Simulation summary

Formula; Space group; Theory; Remark; Result
CsPO3; P212121; hybrid DFT (HSE06); -; theoretical least direct gap 7.32 eV
CrN₂Nd₂S; #59; hybrid DFT (HSE06); 4f levels left out; theoretical least direct gap 0.65 eV
CuF₃ (copper trifluoride); #167; hybrid DFT (HSE06); -; "theoretical least direct gap 3.81 eV; density 4.38 g/cm³"
HfWSiO7; P63mc; DFT (PBE); -; theoretical least direct gap 3.75 eV
F₆K₃Tb; #14; DFT (PBE); 4f levels left out; theoretical least direct gap 6.49 eV
HScTe; #187; hybrid DFT (HSE06); -; theoretical least direct gap 1.19 eV
Bi₂O₂Se₃Sr₂; #12; hybrid DFT (HSE06); -; theoretical least direct gap 1.75 eV
ZnMnS2; Pna21; DFT (r2SCAN); -; theoretical least direct gap 2.83 eV
DyKO₂; #166; hybrid DFT (HSE06); 4f levels left out; theoretical least direct gap 5.60 eV
Ca₂H₅Ir; #129; hybrid DFT (HSE06); -; theoretical least direct gap 1.58 eV
NaSrCu2F7; C2/c; hybrid DFT (HSE06); -; theoretical least direct gap 4.23 eV
GeLi₅N₃; #20; hybrid DFT (HSE06); -; theoretical least direct gap 4.08 eV